Calculated properties

r2SCAN meta-GGA run on AgMnOS [P4/nmm] finished: electrons per atom (filled shells, Ag 4d) = 9.8, band centre from the Fermi level (filled shells, Ag 4d) = -3.67 eV, electrons per atom (filled shells, Mn 3d) = 5.1, band centre from the Fermi level (filled shells, Mn 3d) = -3.33 eV, electrons per atom (filled shells, O 2p) = 5.1, band centre from the Fermi level (filled shells, O 2p) = -5.35 eV
r2SCAN+rVV10 run on C₁₂H₁₀Cl₂Cu₂N₂ [P2₁/c] finished: electrons per atom (filled shells, C 2p) = 2.6, band centre from the valence band top (filled shells, C 2p) = -6.16 eV, electrons per atom (filled shells, Cl 3p) = 5.6, band centre from the valence band top (filled shells, Cl 3p) = -4.25 eV
r2SCAN meta-GGA run on AcMg2NbN4 [Pmn21] finished: electrons per atom (filled shells, Ac 6d) = 1.6, band centre from the valence band top (filled shells, Ac 6d) = -2.36 eV, electrons per atom (filled shells, Ac 5f) = 0.5, band centre from the valence band top (filled shells, Ac 5f) = -1.92 eV, electrons per atom (filled shells, Nb 4d) = 3.2, band centre from the valence band top (filled shells, Nb 4d) = -2.78 eV
r2SCAN meta-GGA run on Dy₄Rh₇Ge₆ [Im3̄m] finished: electrons per atom (filled shells, Ge 4p) = 2.8, band centre from the Fermi level (filled shells, Ge 4p) = -3.24 eV